compound, system, method, remark, ⁶⁹Ga quadrupole coupling constant [MHz], asymmetry parameter of the electric-field-gradient (EFG) tensor
wurtzite GaN, "nitrogen–gallium divacancy (VN–VGa), charge +3, spin 3/2, about Cs symmetry, nucleus: Ga with 4 N at 1.94 to 1.95 Å, 3.51 Å from the atom with the most spin, mean of 2 alike", HSE06, "a state with opposed spins is lower; the ground state is unsure; the sign means little, as η is near 1", 2.26, 0.90